crystal	system	theory	remark	mean O-Mo bond length to the surface [Å]	average Bader charge on each molecule's largest adsorbed fragment [e]	difference in cell dipole moment, inhibited minus uninhibited surface (positive if its positive end points outward) [e Å]
bare Mo(110) slab	inhibitor layer of ethanol (bound by EtOH → C2H5O* + ½ H2), 1.54 nm² cell, 0.7 molecules per nm²	r2SCAN+rVV10	-	2.18	-0.65	0.39
amorphous MoO3 with 4.1 OH per nm² (a model of molybdenum's native oxide)	inhibitor layer of ethanol (bound by EtOH + OH* → C2H5O* + H2O), 1.46 nm² cell, 0.7 molecules per nm²	r2SCAN+rVV10	one patch of a glass that a learned potential made	2.09	-0.51	0.25